DFT results

formula & system & functional & remark & result \\
\hline
amorphous La2Si2O7 & reaction Si-O + NH3 → Si-NH2 + H-O of one molecule with one Si-O bond, at one 1.62 Å bond picked for a low transition state, with the attacked Si bonded to 4 O, and the leaving O to 1 Si and 2 La at angles of 85° and 125° to the bond & r2SCAN on r2SCAN+rVV10 geometries & barely checked against measurements; a learned potential made the glass; other bonds change too; probably about 0.2 eV too low, to judge by coupled cluster on molecules; the search is unsure in glasses with a metal; the highest of 3 saddles; a higher saddle may lie on the way & ΔE‡ (relative to the separated gas molecule and glass) 0.72 eV \\
amorphous Hf2Si2O5N2 & reaction Hf-O + H2 → Hf-H + H-O of one molecule with one Hf-O bond, lowest found in a search over such bonds & r2SCAN on r2SCAN+rVV10 geometries & barely checked against measurements; a learned potential made the glass; probably about 0.2 eV too low, to judge by coupled cluster on molecules; the search is unsure in glasses with a metal; the attacked bond doesn't fully break; a higher saddle may lie on the way & ΔE‡ (relative to the separated gas molecule and glass) 0.82 eV \\
amorphous GeSe network & reaction Ge-Se + NH3 → Ge-NH2 + H-Se of one molecule with one Ge-Se bond, at one 2.4 Å bond picked as typical, with the attacked Ge bonded to 4 Se, and the leaving Se to 2 Ge at an angle of 98° to the bond & PBE0-D3(BJ) on r2SCAN+rVV10 geometries & barely checked against measurements; a learned potential made the glass; probably about 0.2 eV too low, to judge by coupled cluster on molecules; a higher saddle may lie on the way & ΔE‡ (relative to the separated gas molecule and glass) 1.50 eV \\
amorphous SiO2 with one OH group to six Si (modelled as Si36O75H6) & reaction Si-OH + CH3OH → Si-OCH3 + H2O of one molecule with one Si-OH bond, at one 1.61 Å bond picked as typical, with the attacked Si bonded to 4 O, and the leaving O to 1 H and 1 Si at an angle of 127° to the bond & rev-vdW-DF2 on r2SCAN+rVV10 geometries & barely checked against measurements; the glass is a bond-switching model; probably about 0.2 eV too low, to judge by coupled cluster on molecules; the highest of 2 saddles; a higher saddle may lie on the way & ΔE‡ (relative to the separated gas molecule and glass) 1.03 eV; transition-state energy above the molecule's lowest state beside the bond 1.45 eV \\